With HSE06 ΔSCF on r2SCAN+rVV10 geometries, we obtain for an O atom (in C5HF6O2; bonded to C, and to Ga of the surface) of reacted hexafluoroacetylacetone (enol) (split into C5HF6O2 (on Ga and O) and H (on O)) on clean β-Ga$_2$O$_3$(010) surface (adsorbed at a surface density of 0.73 × 10¹⁴ per cm²) (remark: not checked against measurements; the surface is metastable, as it has a lower form; other products may be lower) a core-level O 1s binding-energy shift (relative to O bonded to C in gaseous Hhfac) of -1.51 eV.

With HSE06 ΔSCF on r2SCAN geometries, we obtain for an O atom (neighbours In at 2.02 Å (which has 5 O), In at 2.15 Å (6 O), In at 2.17 Å (5 O)) in amorphous In2O3 (defect-free, quenched sample 2) (remark: not checked against measurements; a learned potential made the glass) an O 1s chemical shift in binding energy, referenced to the average of all O sites in the defect-free film of -0.11 eV.

With r2SCAN ΔSCF, we obtain for the vacancy–sulfur complex (V$_\text{O}$–S$_\text{O}$) in monoclinic hafnium dioxide (#14) (charge 0, on the O site with 3 Hf at 2.04 to 2.14 Å, atom: O with 4 Hf at 2.09 to 2.25 Å, 3.1 Å from the defect) (remark: such values missed their lab check) an O 1s core-level shift relative to the same site in the perfect crystal of 0.22 eV, an O 1s core-level shift with respect to the site-averaged pristine bulk value of 0.47 eV, an initial-state term of ΔE$_B$(O 1s) (defective minus perfect crystal, same site) of 0.26 eV and a final-state contribution to the O 1s core-level shift relative to the same site in the perfect crystal of -0.04 eV.

With LAK ΔSCF on r2SCAN geometries, we obtain for an O atom (neighbours Ga at 1.85 Å (which has 4 O), Zn at 2.05 Å (4 O), Zn at 2.13 Å (5 O), In at 2.15 Å (5 O); 3.01 Å from the defect) at an O vacancy (charge 0; the missing O was bonded to 1 In, 1 Ga and 1 Zn; nearest metals Ga at 1.8 Å, In at 2.1 Å, Zn at 2.4 Å, Ga at 2.8 Å and Ga at 3.2 Å) in InGaZnO$_4$ in the amorphous state (remark: not checked against measurements; a learned potential made the glass; it may ionize in a larger cell) an O 1s chemical shift in binding energy, referenced to the average of all O sites in the defect-free film of 0.23 eV.

Calculations on an O atom (neighbours Zn at 1.89 Å (which has 4 O), Zn at 1.98 Å (3 O), Zn at 2.05 Å (4 O), Zn at 2.27 Å (4 O); 2.54 Å from the defect) at an O vacancy holding two H (charge 0; as two H on metals; the missing O was bonded to 1 In and 3 Zn; nearest metals Zn at 1.8 Å, In at 2.1 Å, Zn at 2.1 Å, Zn at 2.6 Å and Zn at 3.5 Å) in amorphous In-Ga-Zn oxide (In:Ga:Zn = 1:1:2) with LAK ΔSCF on r2SCAN geometries (remark: not checked against measurements; a learned potential made the glass) yield an O 1s chemical shift in binding energy, referenced to the average of all O sites in the defect-free film of 0.16 eV.

With HSE06 ΔSCF on r2SCAN+rVV10 geometries, we obtain for an O atom (bonded to C and Ti, and to Al of the surface) of intact adsorbed Ti(OMe)4 on amorphous Al$_2$O$_3$ with 7.2 OH groups/nm² (adsorbed at a surface density of 0.90 × 10¹⁴ per cm²) (remark: not checked against measurements; one small patch, and a learned potential made the glass; the surface is metastable, as it has a lower form) a core-level O 1s binding-energy shift (relative to O bonded to C and Ti in gaseous Ti(OMe)4) of 0.73 eV.

With HSE06 ΔSCF on r2SCAN geometries, we obtain for an O atom (neighbours Zn at 1.97 Å (which has 4 O), Zn at 2.01 Å (5 O), Zn at 2.05 Å (5 O), In at 2.10 Å (6 O)) in amorphous 1:3:6 indium-gallium-zinc oxide (quenched sample no. 1, free of defects) (remark: not checked against measurements; a learned potential made the glass) an O 1s chemical shift in binding energy, referenced to the average of all O sites in the defect-free film of -0.38 eV.

With PBEsol ΔSCF on HSE06 geometries, we obtain for an O atom (bonded to 2 Si at 1.62 to 1.73 Å with an angle of 153°; 1.7 Å from the defect's centre; at the Si/SiO2 interface at the channel's upper face) at a Si dangling bond (backed by two Si and one O) (charge -1; 0.2 Å into the Si from the Si/SiO2 interface at the channel's upper face) in a stack of HfO$_2$/SiO$_2$ (La-doped) on Si(001) (remark: atoms' shifts narrowly missed their lab check; one small model of the interface) a ΔE$_B$(O 1s) relative to the average inside the defect-free amorphous SiO$_2$ on the upper channel surface of -2.02 eV, an initial-state part of the O 1s shift (relative to the mean line inside the amorphous SiO2 on the channel's upper face without the defect) of -0.75 eV and a final-state (screening) part of the O 1s shift (relative to the mean line inside the amorphous SiO2 on the channel's upper face without the defect) of -1.27 eV.

With PBEsol ΔSCF on r2SCAN geometries, we obtain for the hydrogen–magnesium complex (H$_\text{i}$–Mg$_\text{Zr}$) in monoclinic zirconium oxide (#14) (charge -1, atom: O with 1 H at 0.99 Å, 2 Zr at 2.16 to 2.26 Å, 1 Mg at 2.24 Å and 1 O at 2.62 Å, 1.0 Å from the defect) (remark: such values missed their lab check) an O 1s core-level shift relative to the same site in the perfect crystal of 1.20 eV and an O 1s core-level shift with respect to the site-averaged pristine bulk value of 0.98 eV.

With r2SCAN ΔSCF, we obtain for an O atom (bonded to 1 Si at 1.73 Å and 3 Hf at 2.26 to 2.27 Å; bonded to the added Si; 4.4 Å into the monoclinic HfO2(010) from the electrode's outer plane) at Si on Hf's site (3.4 Å into the monoclinic HfO2(010) from the electrode's outer plane) in a stack of TiN(001)/monoclinic HfO$_2$(010)/TiN(001) capacitor with excess oxygen (7.5 atoms/nm²) (remark: atoms' shifts narrowly missed their lab check; one small model of the interface) an O 1s core-level shift (CLS) referenced to the same atom in the defect-free cell of 1.23 eV.

Calculations on an O atom (in C6H15O3Si; bonded to C and Si; one of 2 alike) of the adsorbed product of the step O-H* + Si(OEt)4 → O-Si(OEt)3* + EtOH on amorphous SiO$_2$ with 4.1 OH groups/nm² (adsorbed at a surface density of 0.69 × 10¹⁴ per cm²) with HSE06 ΔSCF on r2SCAN+rVV10 geometries (remark: not checked against measurements; one small patch, and a learned potential made the glass; the surface is metastable, as it has a lower form; the product may have lower forms) yield an O 1s core-electron binding energy shift (ΔCEBE) relative to O bonded to C and Si in the free TEOS molecule of 0.20 eV.

With RPBE ΔSCF on r2SCAN+rVV10 geometries, we obtain for an O atom (bonded to 2 O) of intact adsorbed O3 on bare NiAl(110) (coverage 1.08 per nm²) (remark: not checked against measurements; at best metastable, as a reacted form is lower) a core-level O 1s binding-energy shift (relative to O bonded to 2 O in gaseous O3, after adding the adsorbate-free surface's work function) of -10.45 eV.

With HSE06 ΔSCF on r2SCAN geometries, we obtain for an O atom (neighbours Zn at 1.96 Å (which has 4 O), Zn at 1.98 Å (4 O), Zn at 2.13 Å (4 O), In at 2.17 Å (5 O); 2.84 Å from the defect) at an O vacancy (charge 0; the missing O was bonded to 4 Zn; nearest metals Zn at 1.7 Å, Zn at 1.9 Å, Zn at 2.1 Å, Zn at 2.8 Å and Zn at 2.9 Å) in amorphous In-Zn-O with In:Zn = 1:5 (remark: not checked against measurements; a learned potential made the glass; it may ionize in a larger cell) an O 1s chemical shift in binding energy, referenced to the average of all O sites in the defect-free film of 0.17 eV.

With r2SCAN ΔSCF, we obtain for an O atom (neighbours Ga at 1.86 Å (which has 4 O), Ga at 1.90 Å (5 O), Ga at 1.90 Å (5 O); 2.41 Å from the defect) at interstitial H (charge -1; as H on metal; nearest metals Ga at 1.5 Å, Ga at 1.8 Å, Ga at 3.0 Å, Ga at 3.1 Å and Ga at 3.2 Å) in amorphous Ga-Zn-O with Ga:Zn = 5:1 (remark: not checked against measurements; a learned potential made the glass; usually not the lowest form at this charge; without the cell's charged background, about 0.2 eV higher per unit of positive charge) an O 1s chemical shift in binding energy, referenced to the average of all O sites in the defect-free film of -0.59 eV.

With r2SCAN ΔSCF on r2SCAN+rVV10 geometries, we obtain for an O atom (in C4H10AlO; bonded to C and Al) of the adsorbed product of the step Si-H* + AlMe2(OiPr) → Si-AlMe(OiPr)* + CH4 on Si(100)-(2×1):H with H–Si–Si–H dimers (adsorbed at a surface density of 0.85 × 10¹⁴ per cm²) (remark: not checked against measurements; the product may have lower forms) an O 1s XPS chemical shift vs. the O atom bonded to C and Al in gas-phase dimethylaluminium isopropoxide (DMAI) of -1.02 eV, an initial-state part of the O 1s shift (relative to O bonded to C and Al in gaseous AlMe2(OiPr)) of 0.47 eV and a final-state (screening) part of the O 1s shift (relative to O bonded to C and Al in gaseous AlMe2(OiPr)) of -1.49 eV.

With r2SCAN ΔSCF on HSE06 geometries, we obtain for an O atom (bonded to 2 Si at 1.61 to 1.62 Å with an angle of 133°; 2.2 Å from the defect's centre; 5.2 Å into the amorphous SiO2 from the interface) at an O vacancy (charge 0; 3.9 Å into the amorphous SiO2 from the interface) in a stack of SiO$_2$ on (001) silicon (model 2) (remark: atoms' shifts narrowly missed their lab check; one small model of the interface) an O 1s core-level shift (CLS) referenced to the same atom in the defect-free cell of -0.14 eV.

With r2SCAN ΔSCF on HSE06 geometries, we obtain for an O atom (bonded to 2 Ga at 1.86 to 1.98 Å and 1 In at 2.22 Å; 2.5 Å from the defect's centre; 2.4 Å into the amorphous InGa3Zn2O8 from the interface) at an O vacancy (charge +2; 2.5 Å into the amorphous InGa3Zn2O8 from the interface) in a stack of all-amorphous HfO$_2$-on-InGa$_3$Zn$_2$O$_8$ stack (remark: atoms' shifts narrowly missed their lab check; one small model of the interface; includes a wider rearrangement of the stack) an O 1s core-level shift (CLS) referenced to the same atom in the defect-free cell of 0.54 eV.

With HSE06 ΔSCF on r2SCAN geometries, we obtain for an O atom (neighbours Zn at 1.99 Å (which has 4 O), In at 2.07 Å (4 O), In at 2.10 Å (6 O), Zn at 2.47 Å (4 O); 2.62 Å from the defect) at interstitial H (charge -1; as H on metal; nearest metals Zn at 1.7 Å, In at 2.0 Å, Zn at 2.4 Å, Ga at 3.2 Å and In at 3.2 Å) in amorphous In-Ga-Zn oxide (In:Ga:Zn = 4:2:3) (remark: not checked against measurements; a learned potential made the glass; usually not the lowest form at this charge; without the cell's charged background, about 0.2 eV higher per unit of positive charge) an O 1s chemical shift in binding energy, referenced to the average of all O sites in the defect-free film of -0.45 eV.

With HSE06 ΔSCF on r2SCAN geometries, we obtain for an O atom (neighbours Ga at 1.77 Å (which has 3 O), Ga at 1.80 Å (4 O); 2.88 Å from the defect) at an O vacancy holding two H (charge 0; as two H on metals; the missing O was bonded to 2 Ga and 2 Zn; nearest metals Ga at 1.9 Å, Zn at 2.3 Å, Zn at 2.7 Å, Zn at 3.0 Å and Ga at 3.0 Å) in amorphous Ga-Zn-O with Ga:Zn = 1:1 (remark: not checked against measurements; a learned potential made the glass) an O 1s chemical shift in binding energy, referenced to the average of all O sites in the defect-free film of -0.95 eV.

Calculations on an O atom (in ClMoO2; bonded to Mo) of the adsorbed product of the step MoO2Cl2 → MoO2Cl* + Cl* on clean AlN(10$\bar{1}$0) surface (adsorbed at a surface density of 1.08 × 10¹⁴ per cm²) with r2SCAN ΔSCF on r2SCAN+rVV10 geometries (remark: not checked against measurements; the product may have lower forms) yield a chemical shift ΔE$_b$ of the oxygen 1s binding energy relative to oxygen bonded to molybdenum in MoO$_2$Cl$_2$ vapour of -2.77 eV, an initial-state part of BE(O 1s) − BE(1s of Mo-bonded O in MoO$_2$Cl$_2$ gas) of -1.20 eV and a final-state relaxation contribution to the O 1s chemical shift from oxygen bonded to molybdenum in the free MoO$_2$Cl$_2$ molecule of -1.57 eV.

With r2SCAN ΔSCF, we obtain for an O atom (neighbours Ga at 1.86 Å (which has 4 O), Ga at 1.91 Å (4 O), Zn at 2.06 Å (4 O)) in amorphous 1:1:4 indium-gallium-zinc oxide (quenched sample no. 3, free of defects) (remark: not checked against measurements; a learned potential made the glass) an O 1s chemical shift in binding energy, referenced to the average of all O sites in the defect-free film of 0.23 eV.

Calculations on an O atom (neighbours Zn at 1.94 Å (which has 4 O), Zn at 1.97 Å (3 O), Zn at 2.07 Å (4 O), Zn at 2.17 Å (5 O); 2.73 Å from the defect) at an O vacancy (charge +2; the missing O was bonded to 1 In and 3 Zn; nearest metals Zn at 2.0 Å, Zn at 2.2 Å, In at 2.4 Å, Zn at 2.7 Å and Zn at 3.3 Å) in amorphous In-Zn-O with In:Zn = 1:2 with HSE06 ΔSCF on r2SCAN geometries (remark: not checked against measurements; a learned potential made the glass; includes a lasting rearrangement of the glass; without the cell's charged background, about 0.2 eV higher per unit of positive charge) yield an O 1s chemical shift in binding energy, referenced to the average of all O sites in the defect-free film of 0.11 eV.

With LAK ΔSCF on r2SCAN geometries, we obtain for an O atom (of a hydroxyl; neighbours In at 2.17 Å (which has 5 O), In at 2.34 Å (6 O), In at 2.59 Å (7 O); H at 0.980 Å; 0.98 Å from the defect) at interstitial H (charge +1; as a hydroxyl; nearest metals In at 2.7 Å, In at 2.7 Å, In at 2.9 Å, Ga at 2.9 Å and In at 3.0 Å) in amorphous In-Ga-O with In:Ga = 1:1 (remark: a learned potential made the glass; without the cell's charged background, about 0.2 eV higher per unit of positive charge) an O 1s chemical shift in binding energy, referenced to the average of all O sites in the defect-free film of 1.30 eV.

Calculations on Mg on Hf's site next to a vacancy of O in HfZrO4 (Pc) (polar orthorhombic phase, Hf and Zr in alternate (001) planes, charge 0, on the O site with 2 Hf at 2.04 to 2.13 Å and 1 Zr at 2.17 Å, atom: O with 2 Zr at 2.09 to 2.22 Å, 1 Mg at 2.12 Å and 1 Hf at 2.15 Å, 2.1 Å from the defect) with r2SCAN ΔSCF (remark: such values missed their lab check) yield an O 1s core-level shift relative to the same site in the perfect crystal of -0.44 eV, an O 1s core-level shift with respect to the site-averaged pristine bulk value of -0.22 eV, an initial-state term of ΔE$_B$(O 1s) (defective minus perfect crystal, same site) of -0.51 eV and a final-state contribution to the O 1s core-level shift relative to the same site in the perfect crystal of 0.07 eV.

With LAK ΔSCF on r2SCAN geometries, we obtain for an O atom (neighbours Zn at 1.94 Å (which has 4 O), Zn at 1.96 Å (4 O), Zn at 1.96 Å (4 O), In at 2.28 Å (6 O); 3.84 Å from the defect) at an O vacancy holding one H (charge +1; as H on metal; the missing O was bonded to 2 In and 2 Zn; nearest metals Zn at 2.0 Å, In at 2.2 Å, Zn at 2.2 Å, In at 2.3 Å and Ga at 3.7 Å) in amorphous 5:1:6 indium-gallium-zinc oxide (remark: not checked against measurements; a learned potential made the glass; without the cell's charged background, about 0.2 eV higher per unit of positive charge) an O 1s chemical shift in binding energy, referenced to the average of all O sites in the defect-free film of -0.16 eV.

Calculations on an O atom (neighbours Ga at 1.89 Å (which has 4 O), In at 2.14 Å (6 O), In at 2.18 Å (5 O), In at 2.47 Å (6 O)) in amorphous 1:2:1 indium-gallium-zinc oxide (quenched sample no. 4, free of defects) with LAK ΔSCF on r2SCAN geometries (remark: not checked against measurements; a learned potential made the glass) yield an O 1s chemical shift in binding energy, referenced to the average of all O sites in the defect-free film of 0.25 eV.

With HSE06 ΔSCF on r2SCAN geometries, we obtain for an O atom (neighbours Zn at 2.00 Å (which has 4 O), Zn at 2.00 Å (4 O), Ga at 2.09 Å (5 O), In at 2.16 Å (6 O)) in amorphous In-Ga-Zn oxide (In:Ga:Zn = 3:1:2) (defect-free, quenched sample 1) (remark: not checked against measurements; a learned potential made the glass) an O 1s chemical shift in binding energy, referenced to the average of all O sites in the defect-free film of -0.18 eV.

Calculations on an O atom (in OH; bonded to H, and to Si of the surface; donating an H bond to O) of reacted H2O2 (split into OH (with H from the slab, on Si) and H2O (with no bond to the surface)) on 4H-SiC(0001), with one H on each top Si atom (coverage 1.02 per nm²) with r2SCAN ΔSCF on r2SCAN+rVV10 geometries (remark: not checked against measurements; other products may be lower) yield an O 1s core-electron binding energy shift (ΔCEBE) from the O with bonded neighbours H and O in H$_2$O$_2$ vapour of -4.28 eV, an initial-state part of the O 1s shift (relative to O bonded to H and O in gaseous H2O2) of -1.72 eV and a final-state (screening) part of the O 1s shift (relative to O bonded to H and O in gaseous H2O2) of -2.56 eV.

Calculations on an O atom (in H2O; bonded to 2 H, and to Ir of the surface; donating an H bond to O) of reacted H2O2 (split into H2O (on Ir) and O (on Ir)) on uncovered (111) face of iridium (adsorbed at a surface density of 0.98 × 10¹⁴ per cm²) with RPBE ΔSCF on r2SCAN+rVV10 geometries (remark: not checked against measurements; other products may be lower) yield an O 1s binding energy plus the adsorbate-free surface's work function, minus the 1s binding energy of O bonded to H and O in gas-phase H$_2$O$_2$ of -2.30 eV.

With PBEsol ΔSCF on r2SCAN geometries, we obtain for As on O's site in wurtzite ZnO (P63mc) (charge -1, atom: O with 4 Zn at 1.95 to 2.00 Å, 3.4 Å from the defect) (remark: such values missed their lab check) a ΔBE(O 1s) vs. defect-free bulk of -0.56 eV.

With r2SCAN ΔSCF, we obtain for the vacancy–nitrogen complex (V$_\text{O}$–N$_\text{O}$) in A-type lanthanum(III) oxide (charge -1, on the O site with 6 La at 2.73 Å and the O site with 4 La at 2.37 to 2.45 Å, atom: O with 6 La at 2.65 to 2.83 Å and 1 N at 3.25 Å, 3.3 Å from the defect) (remark: such values missed their lab check) an O 1s core-level shift relative to the same site in the perfect crystal of -0.15 eV, an O 1s core-level shift with respect to the site-averaged pristine bulk value of -0.41 eV, an initial-state term of ΔE$_B$(O 1s) (defective minus perfect crystal, same site) of -0.13 eV and a final-state contribution to the O 1s core-level shift relative to the same site in the perfect crystal of -0.02 eV.

Calculations on an O atom (bonded to 2 Sn at 1.95 to 1.97 Å with an angle of 134°; 3.1 Å into the rutile SnO2 from the interface) in a stack of amorphous SiO2 on rutile SnO2(101) with HSE06 ΔSCF (remark: atoms' shifts narrowly missed their lab check; one small model of the interface) yield a core-level O 1s binding-energy shift (relative to the mean line inside the rutile SnO2) of -1.33 eV.